1. Re (P63/mmc), free-standing 0.63 nm thick (10-11) film, 6 atomic layers, both faces Re-terminated and cut 0.35 Å above the next layer, 300 K, current along [1-210]: RPBE on rescaled r²SCAN geometries (remark: not checked against measurements) ballistic conductance per width 11.6 G₀/nm, ballistic conductance per cross-sectional area 1.41 ×10¹⁵ S/m², ratio to the bulk's ballistic conductance per area 1.28, ratio to the bulk's conductivity (at the same constant relaxation time) 1.05
2. H-passivated Si(100)-2×1 surface made up of H–Si–Si–H dimers, those unreacted Si-H bonds that were held in place (3 per cell) around the step Si-H* + MoOCl4 → Si-MoOCl3* + HCl, 1.2 nm² per periodic cell: finite-field PBEsol (remark: not checked against measurements; each bond is taken as a local mode) summed infrared intensity of their stretches (before the step, field normal to the surface) 41 km/mol
3. aqueous-phase H2O2/HCl oxidation of the Si–Si bond in a SiH(SiH3)F-SiH3 cluster representing silicon, nonconcerted oxidation, 3 additional explicit H₂O, 1 M preformed etchant complex: PBE0-D3(BJ)/SMD//B3LYP-D4 (remark: this method missed its lab check) Gibbs energy of the reactant complex relative to the separated reactants (25 °C) 11.5 kJ/mol, Gibbs energy of the intermediate relative to the separated reactants (adduct, 25 °C) 64.5 kJ/mol, Gibbs energy of the second transition state relative to the separated reactants (2 Si-O bonds form, Si-Si breaks, O-O breaks and H transfer, 25 °C) 89.6 kJ/mol, Gibbs energy of the product complex relative to the separated reactants (25 °C) -485.6 kJ/mol
4. wurtzite BeO alloyed with Zn at 25% of the cation sites, cell and ions relaxed to zero stress, single Be36Zn12O48 SQS cell: HSE06 hybrid DFT (remark: not checked against measurements) static permittivity perpendicular to c (at fixed strain) 7.79, static permittivity along c (at fixed strain) 8.68, optical permittivity perpendicular to c 3.16, optical permittivity along c 3.22
5. Si0.5Ge0.5(100), with OH on each dimer's Si and H on its Ge, on alternate sides of the row, surface Si atom (bonded to O and Ge, and to 2 F of the adsorbate; 0.4 Å below the adsorbate-free surface's top heavy atom) beside reacted F2 (split into 2 × F (on Si)), coverage 0.82 per nm²: r²SCAN ΔSCF on r²SCAN+rVV10 geometries (remark: one random arrangement of the alloy; other products may be lower) core-level Si 2p3/2 binding energy (from the vacuum level of the adsorbate-free surface, calibrated to one measured line) 106.58 eV, core-level Si 2p3/2 binding-energy shift (relative to the substrate's own line) 2.95 eV, initial-state part of the Si 2p3/2 shift (relative to the substrate's own line) 1.40 eV, final-state (screening) part of the Si 2p3/2 shift (relative to the substrate's own line) 1.55 eV
6. the gas-phase protolysis SiHFI2 + HF → SiF2I2 + H2: transition-state theory with Eckart tunneling on CCSD(T)//ωB97X-D3(BJ) (remark: the same calculation in ωB97M-V missed its lab check on rates; its basis overbinds saddles with such heavy atoms, so the barrier is probably too low) log10 of the rate constant in cm³ molecule⁻¹ s⁻¹ (100 °C, high-pressure limit) -33.7, log10 of the rate constant in cm³ molecule⁻¹ s⁻¹ (200 °C, high-pressure limit) -29.4, log10 of the rate constant in cm³ molecule⁻¹ s⁻¹ (300 °C, high-pressure limit) -26.6, log10 of the rate constant in cm³ molecule⁻¹ s⁻¹ (400 °C, high-pressure limit) -24.6
7. bare GaN(10-10), band of the Hf-N stretch of N bonded to two C and Hf (mixed with the rock of CH3 bonded to N; one mode per cell) at the reacting site after the step Hf(NMe2)4 → Hf(NMe2)3* + NMe2*, 1.0 nm² per periodic cell: r²SCAN+rVV10 (remark: the product may have lower forms) harmonic wavenumber 513 cm-1, harmonic wavenumber with D in place of H 456 cm-1
8. aqueous first transition state for Si-N bond cleavage of Si(OH)3-NHSi(OH)3, a Si3N4 cluster, by H3PO4 plus H3O⁺, 3 further explicit waters, etchant at 1 mol/L, its parts already together, associative path; at this point: Si-O forms: B3LYP-D4/C-PCM Si-N distance (bond to the leaving group) 1.840 Å, magnitude of the imaginary frequency 59 cm-1, Si-O distance (forming bond) 2.766 Å, angle between the forming bond and the bond to the leaving group 169 degrees
9. saddle point for B migration into the Si/Ti-terminated (210) surface of TiSi, axes b < c < a, 1.0 B atoms/nm², between its most stable site on the surface and that up to 2.15 Å deep: rev-vdW-DF2 (remark: the saddle leads to a state with a displaced host atom) largest displacement of a host atom 0.62 Å, strain energy of the host lattice 1.05 eV
10. the transition state of the gas-phase silylation BBr3 + SiH2Cl2 → BBr2SiHCl2 + HBr, singlet path: ωB97X-D3(BJ) magnitude of the imaginary frequency 673 cm-1, B-H distance (additional bond between the two reactants) 1.45 Å, B-H Mayer bond order (additional bond between the two reactants) 0.23, total Hirshfeld charge on the first reactant's atoms -0.10 e
11. Ga substituting for As near the pseudomorphic In0.5Ga0.5As/InP(001) interface, 1.0 Å into In0.5Ga0.5As from interface 1, local environment 1 Ga + 3 In: HSE06 hybrid DFT (remark: one site in one model; this method missed its lab check) isotropic Ga-69 hyperfine coupling of the atom with the most spin (charge state +1) -42.7 MHz
12. Pt segregated to the coincidence interface between Ru(0001) and O-terminated alpha-quartz SiO2(0001), solute on the most open Ru site, one per 0.82 nm², 13:4 cell match, 13.9° rotation, SiO2 strain -0.9% and -0.9%: r2SCAN meta-GGA (remark: not checked against measurements; an idealized interface, with no sites tried inside the SiO2) segregation energy from a substitutional site in bulk Ru (negative if bound) -0.26 eV
13. short-circuited NiSi2(111)/wz-Ga0.67Sc0.33N(0001)/NiSi2(111) heterostructure with each electrode terminated by its Si plane, 8 cation planes thick, ordered alloy with zigzag chains of the rarer cation, fluorite-type NiSi2 strained to fit the film, abrupt single-domain model, planes counted from the interface that the polarization points away from: r²SCAN+rVV10 (remark: not checked against measurements) out-of-plane polar cation-anion offset in cation plane 1 0.54 Å, out-of-plane polar cation-anion offset in cation plane 2 0.57 Å, out-of-plane polar cation-anion offset in cation plane 3 0.58 Å, out-of-plane polar cation-anion offset in cation plane 4 0.58 Å, out-of-plane polar cation-anion offset in cation plane 5 0.58 Å, out-of-plane polar cation-anion offset in cation plane 6 0.58 Å
14. bare Ru(0001), loss peak (mostly the antisymmetric C-H stretch of CH3 bonded to C) in the infrared difference spectrum (after less before, reacting groups only, field normal to the surface, 20 cm-1 line width) of the step Et* + H* → C2H6 (earlier: C2H6 dissociates at a bond to H), 1.0 nm² cell: r²SCAN+rVV10 (remark: not checked against measurements; the product may have lower forms) infrared intensity lost (per cell, as that of one line of the same height) 3.2 km/mol
15. a-InGaZnO (In:Ga:Zn = 3:2:1), Zn atom (bonded to 4 O; 3.32 Å from the defect) at interstitial H (charge -1; as H on metal; nearest metals Zn at 1.8 Å, In at 1.8 Å, In at 2.7 Å, Zn at 3.3 Å and Zn at 3.3 Å): HSE06 on r²SCAN geometries (remark: such values missed their lab check; a learned potential made the glass; usually not the lowest form at this charge) quadrupole coupling C_Q of ⁶⁷Zn 9.0 MHz
16. gas-phase formation of Sn(CH3)3Cl and Al(CH3)Cl2 from Sn(CH3)4 and AlCl3 via ligand exchange: transition-state theory with Eckart tunneling on PBE0-D3(BJ)//ωB97X-D3(BJ) (remark: not checked against measurements; overstated, as the saddle lies below the reactants) log10 of the rate constant in cm³ molecule⁻¹ s⁻¹ (100 °C, high-pressure limit) -14.9, log10 of the rate constant in cm³ molecule⁻¹ s⁻¹ (200 °C, high-pressure limit) -14.8, log10 of the rate constant in cm³ molecule⁻¹ s⁻¹ (300 °C, high-pressure limit) -14.8, log10 of the rate constant in cm³ molecule⁻¹ s⁻¹ (400 °C, high-pressure limit) -14.7
17. a-InGaZnO (In:Ga:Zn = 2:1:1), O atom (bonded to 3 In and 1 Zn; to 3 In without the defect; 2.57 Å from the defect) at an O vacancy with one H 2.6 Å away (charge -1; as H on metal; the missing O was bonded to 1 In, 1 Ga and 2 Zn; the metals nearest to the vacant site are Ga at 1.6 Å, In at 1.7 Å, Zn at 2.2 Å, Zn at 2.3 Å and Zn at 3.6 Å): r2SCAN meta-GGA (remark: such values missed their lab check; a learned potential made the glass; metals trap two of the electrons, and in HSE06 such forms are almost never as stable as charge +1) quadrupole coupling C_Q of ¹⁷O 4.03 MHz, field-gradient asymmetry η 0.82
18. gas-phase ion-pair formation e⁻ + LaCl3(SMe2) → LaCl3⁻ + Me2S⁺ + e⁻: CCSD(T)//ωB97X-D3(BJ) (remark: not checked against measurements) thermochemical threshold energy at 0 K 8.23 eV
19. HfO2 (amorphous) on MoS2 (monolayer), Mo atom (bonded to 5 S at 2.35 to 2.40 Å; 2.4 Å from the defect's centre; 3.0 Å into the monolayer MoS2 from the other interface) at an S vacancy (charge -1; spin moment 1 μB; 1.5 Å into the monolayer MoS2 from the interface) in a stack: PBEsol ΔSCF on HSE06+D3(BJ) geometries (remark: atoms' shifts narrowly missed their lab check; one small model of the interface) initial-state part of the Mo 3d shift (relative to the mean line inside the monolayer MoS2 without the defect) -0.74 eV, final-state (screening) part of the Mo 3d shift (relative to the mean line inside the monolayer MoS2 without the defect) -0.08 eV
20. a-InGaZnO (In:Ga:Zn = 1:4:1), In atom (bonded to 6 O at 2.07 to 2.33 Å), melt-quench model no. 7, without defects: HSE06 on r²SCAN geometries (remark: such values missed their lab check, which had only other elements; a learned potential made the glass) quadrupole coupling C_Q of ¹¹⁵In 113 MHz
21. diamond-cubic Ge, substitutional C dopant adjacent to a substitutional S dopant, μ_tot(q = +1) = 1 μB, μ_tot(q = 0) = 0 μB: HISS + one-dimensional multiphonon theory with HSE06 coupling (remark: other routes probably dominate; such values missed their lab check badly, and real capture can be far faster) direct multiphonon capture cross-section at 300 K (electron capture at charge +1) 1.8e-17 cm²
22. arsenic-doped 2H-MoS2 (P63/mmc) at a doping level of 5.8×10²⁰ atoms/cm³ (1.56% S-site substitution), bulk layered compound, periodic impurities in the neutral charge state, lattice vectors from r2SCAN+rVV10 before doping, SOC off: r²SCAN on r²SCAN+rVV10 geometries (remark: the same calculation in HSE06 missed its lab check) calculated change in the band gap (undoped host with as many holes in jellium) 0.007 eV, optical effective mass (undoped host with as many holes in jellium) 0.848 m_e, unscreened plasma energy (undoped host with as many holes in jellium) 0.968 eV
23. dissociation of adsorbed cyclo[CH2CH2CH2CH2CH2CH2] into cyclo[CH2CH2CH2CH2CH2CH]* and H* on Si/Ti-terminated Ti5Si3(0001): r²SCAN+rVV10//rev-vdW-DF2 (remark: not checked against measurements; run without spin, with rev-vdW-DF2's change with spin added; the program warned about an electronic state) reaction energy (each species adsorbed separately) -1.91 eV
24. theta-Al2O3, Hf substituting for Al adjacent to an Al vacancy, charge 0, spin 1, on the Al site with 4 O at a mean 1.77 Å and the Al site with 4 O at a mean 1.77 Å, about Cs symmetry, nucleus: Al with 6 O at 1.86 to 2.02 Å, 1.89 Å from the atom with the most spin, mean of 2 alike: HSE06 hybrid DFT (remark: the ground state is unsure) quadrupole coupling eQVzz/h of ²⁷Al 2.67 MHz, field-gradient asymmetry η 0.64, net spin on the atom (in its Voronoi cell) -0.005 electrons, net s spin on the atom (in its PAW sphere) -0.003 electrons, net p spin on the atom (in its PAW sphere) -0.004 electrons, net d spin on the atom (in its PAW sphere) -0.001 electrons
25. As dangling bond (backed by two Ga) with added NH2 near the interface of Al2O3 on As-terminated GaAs(001), 0.7 Å deep in GaAs, interface 1, top As-terminated GaAs(001)/Al2O3 interface: r2SCAN meta-GGA (remark: one site in one model; the site was built around H, so may be tight; a lower structure may be missing; the passivant also bonds to other atoms; a nearby site is lower; a lower state of another sort isn't counted; not checked against measurements) passivation reaction energy (negative if exothermic) exchanging atoms with N2 molecules and H2 molecules (Fermi level at mid-gap of GaAs) -0.98 eV, passivation reaction energy (negative if exothermic) from NH3, releasing 1/2 H2 (Fermi level at mid-gap of GaAs) 0.01 eV
26. CoSi (P2_13), B20 structure, [100] uniaxial tensile loading, lateral stresses relaxed to zero: r2SCAN meta-GGA distance between the Co-Si neighbours that the load stretches most (at 12.5% tensile strain) 2.786 Å, distance between the Co-Si neighbours that the load stretches most (at 15% tensile strain) 2.889 Å, distance between the Co-Si neighbours that the load stretches most (at 17.5% tensile strain) 2.991 Å, distance between the Co-Si neighbours that the load stretches most (at 20% tensile strain) 3.083 Å, distance between the Co-Si neighbours that the load stretches most (at 22.5% tensile strain) 3.172 Å, distance between the Co-Si neighbours that the load stretches most (at 25% tensile strain) 3.262 Å
27. the aqueous cleavage of the Ge-O bond of Ge(OH)3-OGe(OH)3 (a cluster model of GeO2) by OH⁻, 2 further explicit waters, etchant at 1 mol/L, associative path: LC-ωPBE-D3(BJ)/SMD//B3LYP-D4 (remark: this method missed its lab check) Gibbs energy barrier at 25 °C (largest rise from the reactants or any minimum reached first) 31.9 kJ/mol, log10 of the Eyring rate per bond in s⁻¹ (25 °C, 1 mol/L of etchant) 7.2
28. an N vacancy with added H near the interface of Si3N4 on the polar faces of GaN, 1.4 Å into the GaN from interface 1, the Ga face, (0001), of GaN against Si3N4: r2SCAN meta-GGA (remark: one site in one model; the glass itself may hold the carrier; the passivant doesn't stay bonded at the defect; the defect moves or rebonds away from this site; its depth differs with its charge; the same calculation in HSE06 missed its lab check) transition level above valence band of GaN (+2/+1) 1.39 eV, transition level above valence band of GaN (+1/0) 1.61 eV
29. reaction Hf(CH3)(Cp)* → Hf(Cp)* + CH3* on Si-terminated HfSi(210) (axes b < c < a): RPBE//rev-vdW-DF2 (remark: this method puts whole depositions too far uphill) reaction energy (each species adsorbed separately) 1.07 eV
30. Si dangling bond (backed by three Si) with added SH near the Si2N2O/Si(001) interface, 1.0 Å on the silicon side of interface no. 2: HISS (remark: one site in one model; the site was built around H, so may be tight; a lower structure may be missing; its depth differs with its charge; not checked against measurements) passivation reaction energy (negative if exothermic) exchanging atoms with orthorhombic S8 and H2 molecules (Fermi level at mid-gap of Si) -0.36 eV, passivation reaction energy (negative if exothermic) from H2S, releasing 1/2 H2 (Fermi level at mid-gap of Si) 0.13 eV
31. SrTiO3 (amorphous), reaction Sr-O + HCl → Sr-Cl + H-O of one molecule with one Sr-O bond, at one 2.44 Å bond picked for a low product, with the attacked Sr bonded to 7 O, and the leaving O to 1 Ti and 3 Sr at angles of 100°, 105° and 111° to the bond, before the molecule comes: r²SCAN+rVV10 (remark: a learned potential made the glass) Bader charge of the attacked Sr 1.60 e, Bader charge of the leaving O -1.17 e
32. monoclinic HfO2, In substituting for Hf adjacent to Zr substituting for Hf, charge 0, spin 1/2, about C1 symmetry, nucleus: O with 2 Hf at 2.07 to 2.11 Å, 1 O at 2.33 Å and 1 In at 2.49 Å, with the most spin: PBEsol on HSE06 geometries isotropic ¹⁷O hyperfine coupling a -26.6 MHz, axial ¹⁷O hyperfine coupling b (A∥ = a + 2b) -72.0 MHz, quadrupole coupling eQVzz/h of ¹⁷O -8.38 MHz, net spin on the atom (in its Voronoi cell) 0.475 electrons